Calculated properties

alpha-scandium
functional: vdW-DF2
lowest zone-centre optic mode frequency (negative when imaginary): 127.1 cm^-1